| Crystal | Space group | Method | Result |
|---|---|---|---|
| orthorhombic rubidium bismuth sulfide (RbBi3S5) | #62 | r2SCAN+rVV10 | elastic modulus c11 50.9 GPa; elastic modulus c12 23.6 GPa; elastic modulus c13 27.3 GPa; elastic modulus c22 78.7 GPa; elastic modulus c23 23.8 GPa; elastic modulus c33 48.8 GPa |
| monoclinic La6SbP2S3 | #12 | r2SCAN+rVV10 | elastic modulus c44 76.6 GPa; elastic modulus c55 35.4 GPa; elastic modulus c66 32.0 GPa; elastic modulus c15 21.2 GPa; elastic modulus c25 -10.4 GPa; elastic modulus c35 -7.4 GPa |
| orthorhombic barium cobalt sulfide (BaCo2S3) | #63 | r2SCAN meta-GGA | elastic modulus c11 64.4 GPa; elastic modulus c12 23.7 GPa; elastic modulus c13 32.8 GPa; elastic modulus c22 38.6 GPa; elastic modulus c23 30.4 GPa; elastic modulus c33 89.8 GPa |
| orthorhombic Nb-V-Mo compound Nb6VMo5 | #71 | r2SCAN meta-GGA | elastic modulus c44 57.5 GPa; elastic modulus c55 116 GPa; elastic modulus c66 51.3 GPa |
| hexagonal calcium zinc germanide (Ca2ZnGe3) | #194 | r2SCAN meta-GGA | elastic modulus c11 127 GPa; elastic modulus c12 43.4 GPa; elastic modulus c13 30.6 GPa; elastic modulus c33 69.0 GPa; elastic modulus c44 37.9 GPa |
| NiCu5In2 | P4/mmm | r2SCAN meta-GGA | elastic modulus c11 147 GPa; elastic modulus c12 136 GPa; elastic modulus c13 125 GPa; elastic modulus c33 153 GPa; elastic modulus c44 60.7 GPa; elastic modulus c66 74.5 GPa |
| hexagonal zirconium aluminum carbide (Zr4Al3C6) | #194 | r2SCAN meta-GGA | elastic modulus c11 438 GPa; elastic modulus c12 115 GPa; elastic modulus c13 96.8 GPa; elastic modulus c33 391 GPa; elastic modulus c44 179 GPa |
| MnV2SbO8 | Cmmm | r2SCAN+U | elastic modulus c11 471 GPa; elastic modulus c12 23.7 GPa; elastic modulus c13 151 GPa; elastic modulus c22 506 GPa; elastic modulus c23 175 GPa; elastic modulus c33 425 GPa |